Formula  Space group  Case  Theory  Mean atomic volume [Å^3/atom]
AcSCl  F-43m  -1% equibiaxial strain in (111)  HSE12  29